Computed values

B2Co2Y [#139] / r2SCAN / RMS Fermi velocity vF,rms 5.33 10⁵ m/s / a-axis plasma frequency 3.90 eV / b-axis plasma frequency 3.90 eV / plasma frequency along the c axis 5.07 eV
HgO4W [#13] / r2SCAN / theoretical bandgap energy 2.4 eV